InGaAl4Sb2As4 (C2/m) | GGA-PBEsol | formation enthalpy: -0.08 eV atom⁻¹
LiSr2AgP2 (P-6m2, #187) | SOGGA11 | lowest optical-branch frequency at the BZ center (negative for an imaginary mode): -143.7 cm-1